Calculated properties

Task: estimate the r²SCAN ΔSCF on r²SCAN+rVV10 geometries result for a surface Hf atom (bonded to 7 O; 1.8 Å below the adsorbate-free surface's top heavy atom) beside reacted SiMe3(OMe) (split into C3H9Si (on O) and CH3O (on Hf)) on hydroxylated m-HfO₂(1̄11) with terminal and bridging OH coverages of 2.3 and 2.3 nm⁻² (adsorbate coverage of 0.76 per nm²) (remark: its lab check passed, but had no case like this; other products may be lower; less sure for a transition metal in a compound).
Answer: Hf 4f7/2 BE shift from the substrate signal 0.17 eV, ΔBE_initial(Hf 4f7/2) vs. substrate peak 0.11 eV and relaxation contribution to the Hf 4f7/2 chemical shift with respect to the substrate peak 0.06 eV